Computed values

[r²SCAN] orthorhombic V2Ni3Ga [Cmmm]: magnetic moment at the V site = 1.23 μB
[r²SCAN] LuRhF7 [P21]: magnetic moment at the Rh site = 0.56 μB